Calculated properties

We ran r²SCAN on C on O's site next to a vacancy of O in monoclinic HfO2 [P21/c] (on the O site with 4 Hf neighbours at a mean 2.20 Å and the O site with 3 Hf neighbours at a mean 2.08 Å, net spin 0 μB at charge 0 and 1 μB at charge -1) (remark: this method missed its lab check) and found that its acceptor ionization energy (0/−1) is 3.73 eV and its (0/−1) acceptor level below the conduction band is 0.85 eV.